Computed values

Calculations on the reaction Si2H6(g) + H* → Si2H5* + H2(g) (exchange with a surface group; the molecule's Si atom gives one of its own H atoms to the leaving group, and takes the surface's) at a surface Si atom on H/Si(111) (lateral cell size 1.15 nm²) with rev-vdW-DF2//r²SCAN+rVV10 (remark: not checked against measurements) yield a reactant E_ad (negative for exothermic adsorption) of -0.25 eV, a ΔE_rxn (separated reactants → separated products) of -0.39 eV, a net energy change for adsorption plus surface reaction, starting from separated reactants and excluding product desorption of -0.44 eV and a desorption energy E_des of the gaseous product of 0.05 eV. With ωB97M-V//r²SCAN+rVV10, we obtain for the reaction O-SiCl3* + NH3 → O-SiCl2(NH2)* + HCl (co-reactant's ligand exchange; following O-H* + SiCl4 → O-SiCl3* + HCl; the grafted Si is bonded to one O of the surface) on α-cristobalite SiO2(101) with 4.9 single silanols per nm² (1.63 nm² cell) (remark: not checked against measurements; that state lies past the path's highest saddle) a pre-reaction adsorption energy, negative when bound of -0.67 eV.